[r2SCAN] intermetallic Ag4Al3(100) slab [Immm], t_film = 7.6 Å: electron work function = 4.26 eV
[WC] strontium lutetium oxide Sr3Lu4O9 [R3], Zr atom occupying a Lu lattice site (ZrLu) (site 3 of 4), 1 of 8 replaced: theoretical largest spacing between adjacent energy levels near the Fermi level = 2.936 eV, theoretical energy gap between occupied and unoccupied states = 0.000 eV
[HSE06] intermetallic NbV2Ga2, (001) film, ~10 Å thick ({110} of the parent tetragonal lattice), outermost V replaced by W (remark: doubtful: the cells may be in different spin or electronic states, so their differences needn't come from the stated change): electron work function = 4.48 eV
[r2SCAN] tantalum molybdenum oxide TaMoO4 [I41md], (100) face, t_film = 10.3 Å: electron work function = 4.22 eV
[MACE-MPA-0 (machine-learned potential)] intermetallic Sc4Pd2CuIn(10-10) slab [R-3m], t_film = 6.8 Å: E_surf = 1.18 J/m^2
[r2SCAN] Pd3In7 [Im-3m], As substituting for Pd, 1 in 12: energy of substitution = 2.07 eV
[PET-OMat-S (machine-learned potential)] intermetallic La8Ag6CuAu [I4/mmm]: E_form = -0.32 eV/atom
[HSE06] strontium palladium gold silicide SrPdAuSi2 [I-4m2], Ge atom occupying a Si lattice site (GeSi), 1 of 10 replaced: energy of substitution = -0.02 eV
[r²SCAN+D3(BJ)] ordered Hf0.25Zr0.25Ti0.5S2 [C2/m], sheet, layer count 2 (remark: doubtful): me* = 0.50 m₀
[r2SCAN] H4Mn2P2SO9 [P1], large pair separation (remark: not the ground state; doubtful: it includes the strain energy of another functional's geometry): pair interaction energy (negative = attractive) = 0.303 eV
[HSE06] BaSrGeS4 [P21/m]: theoretical largest spacing between adjacent energy levels near the Fermi level = 3.568 eV, theoretical energy gap between occupied and unoccupied states = 3.568 eV
[HSE06] ordered Rb0.25K0.75CO [Amm2]: E_form = -0.85 eV/atom
[TM] potassium lead tin arsenide K2PbSnAs2 [P3m1], (11-20) face, t_film = 6.3 Å: IP = 3.40 eV
[mBEEF] PdNi5Te6Se2 [R3m]: average DOS within approximately ±0.4 eV of the Fermi level = 0.574 states/eV per atom
[PBEsol+D3] Bi2O2Se [I4/mmm], Cd atom occupying a Bi lattice site (CdBi), 1 of 10 replaced (remark: doubtful: a missing or small moment may come from starting with too little spin, or none): total magnetic moment per cell = 0.000 Bohr magnetons, maximum spin magnetic moment on a single atom = 0.000 Bohr magnetons
[PBEsol+DMFT] copper platinum fluoride CuPtF6 [R-3], Bi atom occupying a Pt lattice site (BiPt), 1 of 4 replaced: largest persistent d-electron local moment in the paramagnet = 0.948 Bohr magnetons, maximum equal-time d-shell moment = 0.989 Bohr magnetons
[HSEsol] intermetallic Y3Sc2(11-20) slab [R-3m], t_film = 3.4 Å: average DOS within approximately ±0.2 eV of the Fermi level = 1.714 states/eV per atom
[r2SCAN] intermetallic MgSc4PdCu2 [R-3m], Au atom occupying a Pd lattice site (AuPd), 1 of 4 replaced: cell length a = 4.713 Å, lattice parameter c = 23.30 Å, doped-site bond distance d_avg, averaged over the 8 nearest neighbours = 2.857 Å, change in average atomic volume = 0.599 %
[PBEsol] WAlO4 [C2/m], Ge substituting for Al, 1 in 6: maximum spin magnetic moment on a single atom = 0.158 Bohr magnetons
[PBEsol] titanium nickel boride Ti2NiB2 [P4/mbm], Al atom occupying a Ni lattice site (AlNi), 1 of 8 replaced: energy of substitution = 0.26 eV
[SevenNet-0 (machine-learned potential)] intermetallic Mg4Sn3(110) slab [Immm], t_film = 7.9 Å: E_surf = 0.33 J/m^2
[r2SCAN] intermetallic Ba2Sr3Ca4 [C2/m]: average DOS within approximately ±0.2 eV of the Fermi level = 1.250 states/eV per atom
[HSE06] potassium gold antimonide K2AuSb [Cmcm], Mg atom occupying an Au lattice site (MgAu), 1 of 8 replaced: theoretical largest spacing between adjacent energy levels near the Fermi level = 1.186 eV, theoretical energy gap between occupied and unoccupied states = 0.000 eV
[HSE06] HfGe2 [P6222], (0001) surface, 16.3 Å film: electron work function = 3.80 eV